Computed values

[LAK on r²SCAN geometries] glassy InGaZnO₄, Zn atom (bonded to 4 O; 2.91 Å from the defect) at an O vacancy (charge +2; the missing O was bonded to 2 Ga and 1 Zn; nearest metals Zn at 1.8 Å, Ga at 2.2 Å, Ga at 2.3 Å, Zn at 2.9 Å and Zn at 3.4 Å) (remark: such values missed their lab check; a learned potential made the glass): quadrupole coupling C_Q of ⁶⁷Zn = -20.4 MHz